Calculated properties

Crystal, Symmetry, System, Functional, Result
Ga4BN5, No. 115, -, r²SCAN, theoretical band gap 2.44 eV
NaLiHgSiS4, I-4, -, r²SCAN+rVV10, E_f -0.97 eV atom⁻¹
ScAl7O12, R-3, -, r²SCAN, modulus of elasticity in shear 143 GPa; E-modulus 359 GPa
P15S2, P21/c, -, r²SCAN+rVV10, interlayer sliding barrier 1.50 meV/Å²
(100) spinel Li2NiMn3O8 surface, -, -, r²SCAN, VBM depth below vacuum 5.46 eV
Zr6GeSi, P-4, (120) surface, r²SCAN, surface energy σ 1.90 J m⁻²
K2Ba3Ag18, No. 166, -, r²SCAN+rVV10, theoretical band gap 0.00 eV
Ag2GaTe3, Imm2, -, r²SCAN, magnetization M 0.00 μ_B/atom